First-principles data

compound, case, functional, remark, result
the aqueous cleavage of the Si-Ge bond of SiH(OH)2-GeH3 (a cluster model of SiGe) by water, "3 further explicit waters, in pure water, a second alternative to the lowest path found, associative path", LC-ωPBE-D3(BJ)/SMD//B3LYP-D4, this method missed its lab check; ωB97M-V's barriers for Ge and SiGe are far above those from measured etch rates, Δ‡G at 25 °C (greatest increase from the reactants or any preceding local minimum) 101.0 kJ/mol
acid hydrolysis of the Ga–As bond in the GaAs cluster model Ga(OH)2(H2O)-AsH2 by aqueous H3O⁺, "1 further explicit water, etchant at 1 mol/L, hydrolysis", r2SCAN-D4/SMD//B3LYP-D4, "this method missed its lab check; the metal has fewer neighbors than in many solids, so may react far more easily than its film; the metal may hold too few waters; with so few waters the separated reactants lie too high, so the etchant seems too reactive; ωB97M-V's barriers on metals are below measured ones", Δ‡G at 25 °C (greatest increase from the reactants or any preceding local minimum) 61.0 kJ/mol; log10 of the pseudo-first-order Eyring rate constant per bond in s⁻¹ at 25 °C and 1 mol/L etchant 2.1
the aqueous oxidation of the Ge-Si bond of GeH3-SiH3 (a cluster model of SiGe) by H2O2, "3 further explicit waters, etchant at 1 mol/L, multistep oxidation", DLPNO-CCSD(T)/CBS//B3LYP-D4 plus ωB97M-V/SMD solvation, this method missed its lab check; ωB97M-V's barriers for Ge and SiGe are far above those from measured etch rates, Δ‡G at 25 °C (greatest increase from the reactants or any preceding local minimum) 142.2 kJ/mol; log10 of the pseudo-first-order Eyring rate constant per bond in s⁻¹ at 25 °C and 1 mol/L etchant -12.1
"scission of the Si–N bond in a corner SiH-NH moiety of the Si4(NH)6 cage, a molecular model of silicon nitride with H substituents at the remaining corners, by aqueous F⁻", "extra explicit waters: 3, etchant: 1 M, mechanism: associative", PBE0-D3(BJ)/SMD//B3LYP-D4, this method missed its lab check; ωB97M-V's Si-N barriers are far below those from measured etch rates, Δ‡G at 25 °C (greatest increase from the reactants or any preceding local minimum) 51.4 kJ/mol; log10 of the pseudo-first-order Eyring rate constant per bond in s⁻¹ at 25 °C and 1 mol/L etchant 3.8
splitting of Ge(SiH3)(OH)2-SiH3 (model cluster for SiGe) at its Ge–Si bond by aqueous HF with two etchant molecules taking part, "direct mechanism with no adduct intermediate, 3 additional explicit waters, preformed etchant complex at 1 mol/L", PBE0-D3(BJ)/SMD//B3LYP-D4, this method missed its lab check; ωB97M-V's barriers for Ge and SiGe are far above those from measured etch rates, Δ‡G at 25 °C (greatest increase from the reactants or any preceding local minimum) 148.6 kJ/mol; log10 of the pseudo-first-order Eyring rate constant per bond in s⁻¹ at 25 °C and 1 mol/L preassociated etchant -13.2
the aqueous cleavage of the Si-O bond of Si(OSiH3)F2-OSiH3 (a cluster model of SiO2) by NH2O⁻, "3 further explicit waters, etchant at 1 mol/L, associative path", PBE0-D3(BJ)/SMD//B3LYP-D4, this method missed its lab check, Δ‡G at 25 °C (greatest increase from the reactants or any preceding local minimum) 66.3 kJ/mol; log10 of the pseudo-first-order Eyring rate constant per bond in s⁻¹ at 25 °C and 1 mol/L etchant 1.2
HF2⁻-induced splitting of Ge(OH)2F-SiH3 (SiGe model cluster) at its Ge–Si bond under aqueous conditions, "explicit solvation by 3 further H2O, 1 mol dm⁻³ etchant, associative mechanism as an alternative to the lowest route found", r2SCAN-D4/SMD//B3LYP-D4, this method missed its lab check; ωB97M-V's barriers for Ge and SiGe are far above those from measured etch rates, Δ‡G at 25 °C (greatest increase from the reactants or any preceding local minimum) 140.4 kJ/mol
"Si(GeH3)(SiH3)2-H + H2O2 reaction (aqueous Si-H oxidation, cluster model of SiGe)", "one-step oxidation pathway at c_etchant = 1 M, model with 3 additional explicit H₂O", PBE0-D3(BJ)/SMD//B3LYP-D4, "this method missed its lab check; B3LYP-D4 and ωB97M-V disagree, so the saddle may be misplaced", Δ‡G at 25 °C (greatest increase from the reactants or any preceding local minimum) 141.1 kJ/mol; log10 of the pseudo-first-order Eyring rate constant per bond in s⁻¹ at 25 °C and 1 mol/L etchant -11.9
aqueous reaction of [BF3-F]⁻ with OH⁻ that breaks the B–F bond, "direct mechanism with no adduct intermediate, 3 additional explicit waters, etchant concentration 1 mol/L", r2SCAN-D4/SMD//B3LYP-D4, this method missed its lab check; continuum solvation is poor at so high a charge, Δ‡G at 25 °C (greatest increase from the reactants or any preceding local minimum) 182.4 kJ/mol; log10 of the pseudo-first-order Eyring rate constant per bond in s⁻¹ at 25 °C and 1 mol/L etchant -19.2
In-N bond-breaking step in wet etching of InN (modeled by the In(OH)F(H2O)-NHIn(OH)2(H2O) cluster) by liquid water, "3 extra explicit H2O, pure water, hydrolysis reaction", ωB97M-V/SMD//B3LYP-D4, "this method missed its lab check; the metal has fewer neighbors than in many solids, so may react far more easily than its film; the metal may hold too few waters; ωB97M-V's barriers on metals are below measured ones; forms with a further bridge, which can be much lower, were left out", Δ‡G at 25 °C (greatest increase from the reactants or any preceding local minimum) 67.5 kJ/mol; base-10 logarithm of the per-bond Eyring rate (s⁻¹) in neat water at 25 °C 1.0
"aqueous Al-O scission with H2O2 as the etching species (no O-O cleavage, Al(OH)F(H2O)-OAl(OH)2(H2O) cluster for Al2O3)", "plus 3 explicit H2O, etchant conc. 1 M, route beginning with attachment of the incoming group to the metal", LC-ωPBE-D3(BJ)/SMD//B3LYP-D4, "this method missed its lab check; the metal has fewer neighbors than in many solids, so may react far more easily than its film; the metal may hold too few waters; ωB97M-V's barriers on metals are below measured ones; forms with a further bridge, which can be much lower, were left out", Δ‡G at 25 °C (greatest increase from the reactants or any preceding local minimum) 41.9 kJ/mol; log10 of the pseudo-first-order Eyring rate constant per bond in s⁻¹ at 25 °C and 1 mol/L etchant 5.5
H3O⁺-mediated Si–N hydrolysis in the SiN_x cluster model Si(OH)3-NH2 in aqueous acid, "extra explicit waters: 4, etchant: 1 M, mechanism: associative", LC-ωPBE-D3(BJ)/SMD//B3LYP-D4, this method missed its lab check; ωB97M-V's Si-N barriers are far below those from measured etch rates, Δ‡G at 25 °C (greatest increase from the reactants or any preceding local minimum) 30.3 kJ/mol; log10 of the pseudo-first-order Eyring rate constant per bond in s⁻¹ at 25 °C and 1 mol/L etchant 7.5